Calculated properties

LAK ΔSCF on r2SCAN geometries run on gallium zinc oxide (amorphous, 1 Ga per 5 Zn), Zn atom (neighbours O at 1.91, 2.01 and 2.13 Å; H at 1.63 Å; nearest metal Zn at 2.69 Å; 1.63 Å from the defect) at an O vacancy holding one H (charge -1; as H on metal; the missing O was bonded to 1 Ga and 2 Zn; nearest metals Ga at 1.5 Å, Zn at 1.5 Å, Zn at 1.9 Å, Zn at 3.1 Å and Zn at 3.2 Å) (remark: not checked against measurements; a learned potential made the glass; it may ionize in a larger cell; metals trap two of the electrons, and in HSE06 such forms are almost never as stable as charge +1; without the cell's charged background, about 0.2 eV higher per unit of positive charge) finished: ΔBE(Zn 2p) relative to the Zn mean in the defect-free film = -0.43 eV
optB86b-vdW on r2SCAN geometries run on Ta4N5 (space group I4/m, #87), calcium at the tantalum position (remark: not checked against measurements) finished: heat of solution of calcium (references: bulk Ca and bulk Ta) = 0.62 eV
HSE06//r2SCAN+rVV10 run on H-terminated 4H-SiC(000-1) (one H per top C atom) after adsorption of 12.2 H per nm², removal of one surface atom as SiH3(g), 0.98 nm² slab cell (remark: not checked against measurements; a rebuilt layer, which a real surface needn't reach; an upper bound; on the hexagonally stacked one of this polytype's two terraces) finished: removal energy at the easiest site found, with any ligands taken from the surface = 3.19 eV
RPBE on r2SCAN geometries run on TiN(111), with a full layer of F in the places of the next N, recoil ejection of N from the surface, primary knock-on atom N, 2.45 Å deeper than the outermost atom, 6 N–Ti bonds to the slab, directed along the normal toward vacuum, 0.93 nm² cell, 0 K (remark: not checked against measurements) finished: E_removal (neutral N to infinite separation, unrelaxed) = 7.76 eV
r²SCAN run on PtCoO2 (platinum cobaltate) (space group R-3m, #166), delafossite, uniaxial stress state, pulled along [10-10], other stress components fully relaxed finished: Cauchy stress at 15% tensile strain = 34.4 GPa, Cauchy stress at 17.5% tensile strain = 36.7 GPa, Cauchy stress at 20% tensile strain = 37.7 GPa, Cauchy stress at 22.5% tensile strain = 37.2 GPa, Cauchy stress at 25% tensile strain = 35.6 GPa
harmonic transition-state theory on RPBE//rev-vdW-DF2 run on the reaction Ti(CH3)Cl3* → Ti(CH3)Cl2* + Cl* on Si-terminated C54-TiSi2(111) precovered with 17.6 Ti per nm², 1.36 nm² cell (remark: the program warned about an electronic state; it may split as it lands; may be too fast, as any rise to the separated fragments isn't counted) finished: log10 of the forward rate constant in s⁻¹ at 200 °C = 12.3, log10 of the forward rate constant in s⁻¹ at 300 °C = 12.4, log10 of the forward rate constant in s⁻¹ at 400 °C = 12.5
RPBE on r2SCAN geometries run on an extra Bi atom in amorphous W64B20N16, relaxed from the largest voids, mean over sites (remark: the same calculation in r2SCAN missed its lab check; a learned potential made the glass; single hops understate the barrier to diffusion) finished: lowest single-hop migration barrier = 3.71 eV, solution energy at the saddle point of the lowest-barrier hop, relative to bulk Bi = 6.67 eV
PBEsol ΔSCF on HSE06 geometries run on Hf0.5Zr0.5O2 on Si(001) with an interfacial SiO2 layer, Zr atom (bonded to 6 O at 1.98 to 2.30 Å; 2.4 Å from the defect's centre; 3.2 Å into the amorphous Hf0.5Zr0.5O2 from the SiO2/Hf0.5Zr0.5O2 interface nearest the channel's lower face) at an O vacancy (charge +2; 0.9 Å into the amorphous Hf0.5Zr0.5O2 from the SiO2/Hf0.5Zr0.5O2 interface nearest the channel's lower face) in a stack (remark: atoms' shifts narrowly missed their lab check; one small model of the interface; includes a wider rearrangement of the stack; atoms move off their sites; a final state kept from drawing electrons into an empty level) finished: Zr 3d CLS vs. mean BE inside defect-free a-Hf0.5Zr0.5O2 = 0.18 eV, Zr 3d ΔBE (initial-state part, ref. mean BE inside a-Hf0.5Zr0.5O2 without the defect) = 0.24 eV, Zr 3d CLS, screening part (ref. mean line inside defect-free a-Hf0.5Zr0.5O2) = -0.06 eV
r2SCAN+rVV10 run on Si0.5Ge0.5(100)-(2×1), with one Cl on each dimer atom, etch step (*Ge)(*Si)SiCl2 + Cl2(g) → (*Ge)SiCl3 + *SiCl (Cl2 breaking the Si-Si back bond; once the site has reacted with 1 Cl2), 1.22 nm² slab cell (remark: includes the strain of a crowded layer; one random arrangement of the alloy) finished: length of the new Si-Cl bond in the product (shorter of two) = 2.05 Å, length of the new Si-Cl bond in the product (longer of two) = 2.10 Å
PBE0-D4//rev-vdW-DF2 run on solid Ga(C9H15N2)2(Me) (C9H15N2 has SMILES CC(C)(C)NCc1ccc[n-]1), molecular solid, P21/c, 8 f.u. per primitive cell, assumed isostructural with the aluminum analogue (remark: the same calculation in rev-vdW-DF2 missed its lab check on differences between like compounds) finished: E_sub (no ZPE or thermal corrections) = 123.5 kJ mol⁻¹, sublimation enthalpy at 298 K from the static energy with a −2RT correction = 118.6 kJ mol⁻¹, change in D4 dispersion energy on sublimation (static, gas minus crystal) = 128.8 kJ mol⁻¹
r2SCAN with a full core hole run on amorphous In-Ga-Zn oxide (In:Ga:Zn = 3:2:1), O atom (neighbours Ga at 1.88 Å (which has 4 O), Ga at 2.02 Å (5 O), In at 2.28 Å (6 O), In at 2.49 Å (6 O)), defect-free, quenched sample 3, 1 eV broadening, energy scale calibrated to ZnO's measured peak (remark: not checked against measurements; a learned potential made the glass) finished: peak absorption cross section at the oxygen K edge (1st peak out of 3) = 1.37 Mb, maximum cross-section σ_max of O K-edge absorption peak 2 of 3 = 0.81 Mb, O K-edge XAS peak height (absolute cross section, 3rd of 3 peaks) = 0.62 Mb
r²SCAN run on amorphous InGaZnO4, O atom (bonded to 3 In and 1 Zn; 2.33 Å from the defect) at an O vacancy holding one H (charge -1; as H on metal; the missing O was bonded to 3 In; nearest metals In at 1.7 Å, In at 1.8 Å, In at 2.2 Å, Zn at 3.1 Å and In at 3.2 Å) (remark: such values missed their lab check; a learned potential made the glass; it may ionize in a larger cell; metals trap two of the electrons, and in HSE06 such forms are almost never as stable as charge +1) finished: NQCC C_Q for ¹⁷O = -2.41 MHz, asymmetry ηQ of the quadrupole coupling tensor = 0.86
harmonic transition-state theory on rev-vdW-DF2 run on the reaction Al(N(CH3)2)3* → Al(N(CH3)2)2* + N(CH3)2* on Al-terminated θ-CuAl2(001) precovered with 2.2 hfac per nm², 1.83 nm² cell, hfac: hexafluoroacetylacetonate (remark: this method missed its lab check on clean surfaces' barriers; the layer has a lower arrangement that the search missed; the surface itself rearranges; the layer rearranges into a higher form than its reference, and a lower one may exist; the search may have missed a lower arrangement of the layer; may be too fast, as any rise to the separated fragments isn't counted) finished: log10 γ (reaction probability per gas-phase collision with the surface, no blocking by the layer, 300 °C) = -12.8
transition-state theory on HSE06-D3(BJ)//r2SCAN+rVV10 run on amorphous Si3N4 surface with 4.3 F/nm² and 4.3 NH/nm², etch step ClF3(g) → ClF2 (on a further N) + F (on the site's own Si), with none of the surface's bonds parted (the first reaction of ClF3 near the Si-N back bond of (*N)SiF3; once the site has reacted with 2 HF), site Si initially bonded to F (1.57 Å), F (1.58 Å), F (1.58 Å) and N (1.67 Å), 1.16 nm² cell (remark: r2SCAN+rVV10 missed its lab check on barriers; another bond may react more easily; its edge-sharing tetrahedra may be unusually reactive; one patch of a glass that a learned potential made; one site of one small amorphous model; the surface is metastable, as it has a lower form) finished: log₁₀[k(25 °C)/s⁻¹] for reaction from the adsorbed complex = 11.1, log₁₀[k(250 °C)/s⁻¹] for reaction from the adsorbed complex = 11.5, log₁₀[k(600 °C)/s⁻¹] for reaction from the adsorbed complex = 11.8
r²SCAN run on MoC (space group P-6m2), Be on Mo's site, rich limits set by the pure elements or spontaneous vacancies, ignoring other compounds (remark: not checked against measurements) finished: dissolution energy of Be from bulk Be (Mo-rich) = 4.21 eV, dissolution energy of Be from bulk Be (C-rich) = 3.78 eV
r²SCAN run on interstitially incorporated O close to where the Al2O3 film meets the 4H-SiC(0001) substrate, 0.4 Å into the amorphous Al2O3 from interface 2, the C face, (000-1), of 4H-SiC against Al2O3, bonded to 1 C + 2 Si at charge +2, bonded to 1 Al + 1 C at charge -2 (remark: one site in one model; includes a wider rearrangement of the stack; involves a charge that breaks a bond of the interface's own; not converged with the cell's size; the same calculation in HSE06 missed its lab check) finished: effective correlation energy U for defect charge q = 0 = 1.41 eV, effective correlation energy U for defect charge q = -1 = -0.37 eV